Calculated properties

* AlNaPH (P3m1): r²SCAN+rVV10 bulk modulus 43 GPa
* CuBSeS (Cc): r²SCAN bulk modulus 109 GPa
* Dy2O5C (Cmcm): r²SCAN bulk modulus 146 GPa
* Ba2Zn3As2O2 (I4/mmm): r²SCAN bulk modulus 70 GPa